DFT results

Compound	Symmetry	Functional	Remark	Result
molybdenum oxide MoO$_3$	Pc	DFT-r2SCAN	signs depend on the cell's orientation	ions' part of the Pockels coefficient (r33) -28.1 pm/V; ions' part of the Pockels coefficient (r62) -25.2 pm/V; ions' part of the Pockels coefficient (r11) -18.7 pm/V; ions' part of the Pockels coefficient (r21) -13.6 pm/V; ions' part of the Pockels coefficient (r31) 7.12 pm/V; ions' part of the Pockels coefficient (r23) 5.91 pm/V
Na2Ga2GeS6	Fdd2	DFT-r2SCAN	signs depend on the cell's orientation	ions' part of the Pockels coefficient (r51) -0.28 pm/V; ions' part of the Pockels coefficient (r13) 0.31 pm/V; ions' part of the Pockels coefficient (r23) -0.16 pm/V; ions' part of the Pockels coefficient (r42) -0.29 pm/V; ions' part of the Pockels coefficient (r33) 0.61 pm/V
Cd2TeSe	I-42d	r²SCAN and r²SCAN+rVV10	signs depend on the cell's orientation	ions' part of the Pockels coefficient (r63) 0.70 pm/V; ions' part of the Pockels coefficient (r41) 0.71 pm/V
GaAs$_3$O$_9$	Cc	DFT-r2SCAN	signs depend on the cell's orientation	ions' part of the Pockels coefficient (r23) 0.41 pm/V; ions' part of the Pockels coefficient (r42) 0.32 pm/V; ions' part of the Pockels coefficient (r11) 0.40 pm/V; ions' part of the Pockels coefficient (r33) -0.12 pm/V; ions' part of the Pockels coefficient (r13) -0.28 pm/V; ions' part of the Pockels coefficient (r51) -0.07 pm/V
Ag2SiO3	P212121	DFT-r2SCAN	signs depend on the cell's orientation	ions' part of the Pockels coefficient (r52) 0.37 pm/V; ions' part of the Pockels coefficient (r41) 0.17 pm/V; ions' part of the Pockels coefficient (r63) 0.04 pm/V
GeO	P2$_1$2$_1$2$_1$	DFT-r2SCAN	signs depend on the cell's orientation	ions' part of the Pockels coefficient (r41) -1.60 pm/V; ions' part of the Pockels coefficient (r52) -0.32 pm/V; ions' part of the Pockels coefficient (r63) 0.57 pm/V
Zn$_4$B$_6$O$_{12}$S	I$\bar{4}$3m	DFT-r2SCAN	signs depend on the cell's orientation	ions' part of the Pockels coefficient (r41) 0.74 pm/V
SbP$_5$	Cm	r²SCAN and r²SCAN+rVV10	signs depend on the cell's orientation	ions' part of the Pockels coefficient (r33) -2.60 pm/V; ions' part of the Pockels coefficient (r31) -4.73 pm/V; ions' part of the Pockels coefficient (r11) -1.25 pm/V; ions' part of the Pockels coefficient (r53) -0.13 pm/V; ions' part of the Pockels coefficient (r51) 0.13 pm/V; ions' part of the Pockels coefficient (r13) -0.22 pm/V
TlBiP$_2$S$_6$	P2$_1$	DFT-r2SCAN	signs depend on the cell's orientation	ions' part of the Pockels coefficient (r22) 17.7 pm/V; ions' part of the Pockels coefficient (r61) 7.52 pm/V; ions' part of the Pockels coefficient (r12) 7.15 pm/V; ions' part of the Pockels coefficient (r52) -4.51 pm/V; ions' part of the Pockels coefficient (r41) -2.41 pm/V; ions' part of the Pockels coefficient (r63) -1.12 pm/V
magnesium scandium tin oxide MgSc$_2$SnO$_6$	R3	DFT-r2SCAN	signs depend on the cell's orientation	ions' part of the Pockels coefficient (r33) 3.42 pm/V; ions' part of the Pockels coefficient (r22) -1.12 pm/V; ions' part of the Pockels coefficient (r11) -0.71 pm/V; ions' part of the Pockels coefficient (r13) -0.57 pm/V; ions' part of the Pockels coefficient (r51) -0.11 pm/V; ions' part of the Pockels coefficient (r41) -0.41 pm/V
B3AsO6	C2	DFT-r2SCAN	signs depend on the cell's orientation	ions' part of the Pockels coefficient (r43) -7.34 pm/V; ions' part of the Pockels coefficient (r63) 5.35 pm/V; ions' part of the Pockels coefficient (r41) 4.55 pm/V; ions' part of the Pockels coefficient (r61) -4.90 pm/V; ions' part of the Pockels coefficient (r32) -1.01 pm/V; ions' part of the Pockels coefficient (r12) -1.13 pm/V
orthorhombic Sr2ScAlS5	Cmc21, orthorhombic	DFT-r2SCAN	signs depend on the cell's orientation	ions' part of the Pockels coefficient (r42) -0.51 pm/V; ions' part of the Pockels coefficient (r23) -0.50 pm/V; ions' part of the Pockels coefficient (r13) 0.26 pm/V; ions' part of the Pockels coefficient (r51) 0.17 pm/V; ions' part of the Pockels coefficient (r33) -0.29 pm/V